SOGGA gives cubic NiSeTe (space group P2_13, cubic) (at p = 2.5 GPa) a volume per atom of 17.9 A^3/atom.

EAM (force field) gives Ta2W5 (space group R-3m) a volume per atom of 16.4 A^3/atom.

PET-MAD-S 1.6 (machine-learned potential) gives orthorhombic BiHf2Ti (space group Cmcm, orthorhombic) a volume per atom of 22.4 A^3/atom.

MEAM (force field) gives tetragonal Pd2Ti (space group I4/mmm, tetragonal) (at p = 10 GPa) a volume per atom of 14.3 A^3/atom.

DFT (PBEsol) gives tetragonal OSbYZn (space group P4/nmm, tetragonal) a volume per atom of 19.0 A^3/atom.

DFT-LDA gives cubic BaGaIrTi (space group F-43m, cubic) a volume per atom of 18.5 A^3/atom.

rev-vdW-DF2 gives orthorhombic MoS4W (space group Amm2, orthorhombic) a volume per atom of 18.2 A^3/atom.

PET-MAD-S 1.6+D3(BJ) (machine-learned potential) predicts that Rb2Na2Li2SbP (space group Pm) has a volume per atom of 30.5 A^3/atom.

DFT (PBEsol) gives orthorhombic Ag2BGaSe4 (space group Ama2, orthorhombic) a volume per atom of 21.8 A^3/atom.

PET-OMat-S (machine-learned potential) predicts that orthorhombic CaFeN3 (space group Cmcm, orthorhombic) has a volume per atom of 12.5 A^3/atom.

SevenNet-0 (machine-learned potential) predicts that cubic CuS4Zn3 (space group P-43m, cubic) (+3% [111] uniaxial strain) has a volume per atom of 20.0 A^3/atom.

GFN1-xTB (tight binding) gives tetragonal TaW7 (space group P4/mmm, tetragonal) (-1% (100) biaxial strain) a volume per atom of 16.4 A^3/atom.